Simulation summary

Within RPBE//rev-vdW-DF2, CH3OH adsorbate on Ru(0001) predosed with 0.6 p-cymene per square nanometre (1.59 nm² cell, cymene: p-cymene) (remark: the same calculation in rev-vdW-DF2 missed its lab check on clean surfaces) is found to have an adsorption energy (negative if bound) of 0.00 eV. Within optB88-vdW//rev-vdW-DF2, H2O(ads) on Cl-precovered Mo(110) with an Cl areal density of 5.3 × 10^14 cm⁻² (lateral cell area: 1.12 nm²) (remark: the same calculation in rev-vdW-DF2 missed its lab check on clean surfaces) is found to have an adsorption energy (negative if bound) of -0.65 eV and a change in adsorption energy from the clean surface (positive if weaker) of 0.04 eV. CO2 on Rh(211) with 5.6 preadsorbed CO per nm² (lateral cell area: 1.07 nm²) was studied in RPBE//rev-vdW-DF2 (remark: the same calculation in rev-vdW-DF2 missed its lab check on clean surfaces), where its adsorption energy (negative if bound) equals 0.10 eV.